{"compound": "O vacancy in a-InGaZnO4", "system": "N = 168 atoms, sample 8", "method": "HISS + transition-state theory with r2SCAN prefactors", "remark": "a learned potential made the glass; not checked against measurements; corrected for the glass's own relaxation; a lower path may be missing", "log10 of the defect's diffusivity in cm²/s (at 100 °C, Fermi level at the conduction band minimum, with trapping at charge 0)": -30.6, "log10 of the defect's diffusivity in cm²/s (at 200 °C, Fermi level at the conduction band minimum, with trapping at charge 0)": -24.1, "log10 of the defect's diffusivity in cm²/s (at 300 °C, Fermi level at the conduction band minimum, with trapping at charge 0)": -19.9, "log10 of the defect's diffusivity in cm²/s (at 400 °C, Fermi level at the conduction band minimum, with trapping at charge 0)": -17.0}